the reaction iPr-amd* + CH3CH2OH* → HiPr-amd* + CH3CH2O* on Cu(111), HiPr-amd: N,N'-diisopropylacetamidine, iPr-amd: N,N'-diisopropylacetamidinate
functional: rev-vdW-DF2
remark: not checked against measurements
ΔE of reaction with adsorbates at infinite separation: -0.28 eV

5-coordinate surface site on α-AlF<sub>3</sub>(01-12), ligand transfer F* + BCl3 → Cl* + BFCl2, which hands Cl to a top Al atom (originally bonded to 5 F), 1.92 nm² slab cell
functional: r2SCAN+rVV10
remark: not checked against measurements; the ligand ends on another atom
ΔE<sub>r</sub> from isolated reactants to desorbed products: -0.25 eV
energy to desorb the gaseous product: 0.37 eV

dissociation of cyclo[CH<sub>2</sub>CH<sub>2</sub>CH<sub>2</sub>CHCHCH]* into chd* and H* on the Ru(10-11) surface, chd: 1,3-cyclohexadiene
functional: optB88-vdW//rev-vdW-DF2
remark: not checked against measurements
ΔE of reaction with adsorbates at infinite separation: -0.44 eV

clean (001) surface of anatase TiO<sub>2</sub>, etch step F2(g) → F (on 1 O and 2 Ti) + F (on 1 Ti) (F2 breaking its F-F bond), 1.28 nm² slab cell
functional: HSE06-D3(BJ)//r2SCAN+rVV10
remark: not checked against measurements
reaction energy relative to the separated reactants: -3.47 eV

otherwise bare Al<sub>0.25</sub>Ga<sub>0.75</sub>N(10-10), reaction H* + H* → H2(g) (recombinative desorption) at two bonded surface atoms (Ga-H and N-H), in-plane supercell area 1.29 nm²
functional: HSE06-D3(BJ)//r2SCAN+rVV10
remark: not checked against measurements; one random arrangement of the alloy
reaction energy including product desorption: 2.05 eV
reaction energy ΔE before by-product desorption, products adsorbed: 1.85 eV
desorption energy of the volatile product: 0.19 eV

amorphous MoO<sub>3</sub> with 4.1 × 10¹⁴ OH/cm² (model of Mo native oxide), reaction Hf(NMe2)4 → Hf(NMe2)3* + NMe2* (Hf(NMe2)4 = tetrakis(dimethylamido)hafnium), in-plane cell area 1.46 nm²
functional: optB88-vdW//r2SCAN+rVV10
remark: not checked against measurements; one patch of a glass that a learned potential made
ΔE<sub>rxn</sub> (separated reactants → adsorbed products): -3.20 eV

RuF5* + AlH2* → RuF4* + AlH2F* on RuAl(100) (Al termination)
functional: RPBE//rev-vdW-DF2
remark: this method puts whole depositions too far uphill
ΔE of reaction with adsorbates at infinite separation: -1.99 eV

Ni(PF<sub>3</sub>)<sub>2</sub>(ads) → Ni(PF<sub>3</sub>)(ads) + PF<sub>3</sub>(ads) on mixed-terminated (Ni/Si) NiSi(111)
functional: RPBE//rev-vdW-DF2
remark: this method puts whole depositions too far uphill
ΔE of reaction with adsorbates at infinite separation: -0.53 eV

MoO<sub>2</sub>(CH<sub>3</sub>)Cl + H → MoO<sub>2</sub>Cl + CH<sub>4</sub> reaction with all species adsorbed on Mo(110)
functional: RPBE//rev-vdW-DF2
remark: this method puts whole depositions too far uphill
ΔE of reaction with adsorbates at infinite separation: -0.12 eV

amorphous SiO2 with 4.1 OH per nm², reaction O-[C5H15N2Si]* + MoO2Cl2 → O-MoOCl2(O[C5H15N2Si])* at a full inhibitor layer of tris(dimethylamino)(methyl)silane (bound by SiMe(NMe2)3 + H* → SiC5H15N2* + C2H7N; 1.4 per nm²), 1.45 nm² cell
functional: rev-vdW-DF2//r2SCAN+rVV10
remark: not checked against measurements; one patch of a glass that a learned potential made; other bonds change too; the slab has a lower form
ΔE<sub>rxn</sub> (separated reactants → adsorbed products): -0.72 eV

reaction H<sub>2</sub>* + F* → HF* + H* on Si-terminated TaSi<sub>2</sub>(10-12)
functional: r2SCAN+rVV10//rev-vdW-DF2
remark: not checked against measurements
ΔE of reaction with adsorbates at infinite separation: 0.62 eV

aminated monoclinic HfO2(001), with 3.8 bridging NH2 and 3.8 bridging OH per nm², reaction N-H* + HfCl4 → N-HfCl3* + HCl (first ligand exchange), in-plane supercell area 1.06 nm²
functional: r2SCAN+rVV10
remark: not checked against measurements; other bonds change too
reaction energy after desorption of the gaseous product, relative to the separated reactants: -0.23 eV
ΔE<sub>rxn</sub> from the separated reactants to the adsorbed products, prior to desorption: -0.60 eV
desorption energy of the volatile product: 0.36 eV

clean W(110) surface, reaction AlMe2(OiPr) → AlC4H10O* + CH3* (AlMe2(OiPr) = isopropoxodimethylaluminium) at a full inhibitor layer of bis(dimethylamino)dimethylsilane (bound by SiMe2(NMe2)2 → SiC4H12N* + C2H6N*; 1.3 per nm²), in-plane cell area 1.48 nm²
functional: optB88-vdW//r2SCAN+rVV10
remark: not checked against measurements
ΔE<sub>rxn</sub> (separated reactants → adsorbed products): -0.78 eV

reaction MoCp2* → Mo(cyclo[CCHCHCHCH])(Cp)* + H* on Mo/N-terminated β-Mo2N(001)
functional: RPBE//rev-vdW-DF2
remark: this method puts whole depositions too far uphill
ΔE of reaction with adsorbates at infinite separation: -0.21 eV

reaction NiCl* + H* → Ni* + HCl* on Ni-terminated δ-Ni2Si(100) (axes b < a < c)
functional: rev-vdW-DF2
remark: this method puts whole depositions too far uphill
ΔE of reaction with adsorbates at infinite separation: 1.19 eV

the reaction Al(CH3CH(CH2)CH3)3* + IrCl(CO)3* → Al(CH3CH(CH2)CH3)3Cl* + Ir(CO)3* on Al/Ir-terminated IrAl(110)
functional: r2SCAN+rVV10//rev-vdW-DF2
remark: this method puts whole depositions too far uphill; a bond is so stretched that an adsorbate may be little more than its pieces
ΔE of reaction with adsorbates at infinite separation: -0.30 eV